Simulation summary

Compound & Space group & Case & Method & WF [eV] \\
\hline
MgSc2N & P63/mmc & (10-10) surface, 13.9 Å film & r2SCAN+rVV10 & 3.31 \\